Simulation summary

Al$_{3}$Sc [No. 221], randomly distributed Ni_Al substitutional defects, c = 2.9/100 per lattice site, or 4% relative to Al sites only by DFT-PBEsol -> shortest distance from Ni to the nearest Ni 2.97 Å, shortest distance from Ni to the nearest Sc 2.84 Å, shortest distance from Ni to the nearest Al 2.64 Å, shortest distance from Sc to the nearest Sc 3.97 Å, shortest distance from Sc to the nearest Al 2.75 Å, shortest distance from Al to the nearest Al 2.70 Å